Simulation summary

| compound | space group | system | method | remark | result |
|---|---|---|---|---|---|
| Pd₅Ba | P6/mmm, No. 191 | crystal structure from r2SCAN | LAK | - | ballistic conductance per unit area across the (0001) plane 0.733 ×10¹⁵ S/m²; ballistic conductance per unit area across the (101̄0) plane 0.507 ×10¹⁵ S/m²; ballistic conductance per unit area across the (112̄0) plane 0.510 ×10¹⁵ S/m²; ballistic conductance per unit area across the (101̄1) plane 0.708 ×10¹⁵ S/m² |
| amorphous In-Ga oxide (In:Ga = 1:1) | - | O atom (bonded to 2 In and 1 Ga at 1.87 to 2.09 Å), defect-free, quenched sample 3 | DFT-r2SCAN | such values missed their lab check; a learned potential made the glass | NQCC C_Q for ¹⁷O 3.12 MHz; electric-field-gradient (EFG) asymmetry η 0.37 |
| clean TiN(100) | - | N atom (bonded to 2 C and Hf, and to Ti of the surface; N-C 1.47 Å, N-Hf 2.16 Å, N-surface Ti 2.29 Å) of intact adsorbed HfCp(NMe2)3, at a coverage of 0.86/nm² | r2SCAN ΔSCF on r2SCAN+rVV10 geometries | not checked against measurements | initial-state part of the N 1s shift (relative to N bonded to 2 C and Hf in gaseous HfCp(NMe2)3, after adding the adsorbate-free surface's work function) 1.23 eV |
| reaction Ir(PF₃)₃* → Ir(PF₃)₂* + PF₃* on Si-terminated IrSi(011) (axes b < a < c) | - | - | r2SCAN+rVV10//rev-vdW-DF2 | the same calculation in rev-vdW-DF2 missed its lab check; the saddle has no imaginary mode on a rigid slab | activation barrier relative to the adsorbed reactant 0.88 eV |
| Si₃₀C₁₀O₅₅H₃₀ model of organosilicate glass (SiCOH) with a methyl-to-silicon ratio of 1:3 | - | one Cl2 molecule, one amorphous cell, at the diffusion path's bottleneck, nearest atom 1.52 Å from its center in the gas-free matrix, minimum penetrant–matrix distance Cl–H 2.46 Å | r2SCAN on r2SCAN+rVV10 geometries | not checked against measurements; the glass is a bond-switching model; a lower path may be missing | overall permeation barrier along the optimal minimum-energy path (MEP) through the glass, referenced to the isolated gas species 0.83 eV; overall diffusion barrier along the optimal minimum-energy path (MEP) through the glass, referenced to the lowest-energy site 0.96 eV |
| Br substituting for one Ru atom 2.3 Å beneath the stepped Ru(101̄5) surface | - | - | rev-vdW-DF2 | metastable, as the impurity lies over 1 eV lower away from the site | z(Br) − z(top atoms of clean surface) -1.69 angstrom; Br displacement from the ideal lattice site 0.69 angstrom; shortest d(Br–Ru) 2.40 angstrom; Bader charge of the bromine atom -0.18 e; greatest distance moved by a host atom 0.34 angstrom |
| gaseous P(CF3)⁻ | - | anion of: (trifluoromethyl)phosphorus | ωB97M-V//ωB97X-D3(BJ) | - | 2S+1 (ground state) 2 |
| amorphous Si3N4 with 4.3 F and 4.3 NH per nm² | - | surface Si atom (bonded to F and 3 N; 2.2 Å below the surface's top heavy atom) | HSE06 ΔSCF on r2SCAN+rVV10 geometries | its lab check passed, but had no case like this; one small patch, and a learned potential made the glass; the surface is metastable, as it has a lower form | EB(Si 2p3/2) (E_vac = 0, calibrated to one experimental line) 107.50 eV; Si 2p3/2 CLS relative to the substrate component 0.40 eV |